Calculations on PtSi(101) (Pnma) on InGaAs$_{2}$(112) (P-4m2) [zincblende (110)] with r2SCAN+rVV10 (remark: this method failed a lab check: work of separation) yield an interface separation energy of 1.36 J/m². Calculations on ZrAl$_{3}$(101) (I4/mmm) on Nb$_{2}$AlC(0001) (P6$_{3}$/mmc) with r2SCAN+rVV10 yield an interface separation energy of 3.97 J/m², a shortest distance across the interface of 2.58 Å and a work function of ZrAl$_{3}$ minus that of Nb$_{2}$AlC of -0.44 eV. With r2SCAN+rVV10, we obtain for CoSn$_{2}$(110) (I4/mcm) on PrCd(100) (Pm-3m) an interface separation energy of 2.73 J/m², a shortest distance across the interface of 2.91 Å and a work function of CoSn$_{2}$ minus that of PrCd of 1.58 eV. With r2SCAN+rVV10, we obtain for Rb$_{2}$O(110) (Fm-3m) on Ga$_{2}$AsP(100) (P-4m2) [zincblende (110)] an interface separation energy of 0.97 J/m², a shortest distance across the interface of 1.79 Å and an interface dipole barrier of -1.85 eV.